As₂Te₅ (space group C2/m) was studied in r2SCAN+SOC, where its near-Fermi-level density of states (DOS, window half-width ≈ 0.2 eV) equals 0.085 states/eV per atom.
In the lab, PdSi (Pnma) shows a density of 7.69 g/cm³. PdSi (space group P4/nmm) was studied in r2SCAN, where its cell parameter a equals 3.379 angstrom, its lattice parameter c equals 4.977 angstrom, its density equals 7.859 g/cc and its average distance from each atom to its closest neighbor equals 2.443 angstrom.
Within r2SCAN-L, Nb₂Si (space group P6̄2m) is found to have a near-Fermi-level density of states (DOS, window half-width ≈ 0.2 eV) of 0.964 states/eV per atom.
ordered Sn₀.₁₂₅Si₀.₈₇₅ (space group P3m1) (ε_biax = +3.6% in the (0001) plane) was studied in LDA, where its near-Fermi-level density of states (DOS, window half-width ≈ 0.2 eV) equals 0.095 states/eV per atom, its elastic strain energy equals 31.03 meV/atom and its average of the two in-plane principal stresses (tension taken as positive) equals 6.158 GPa.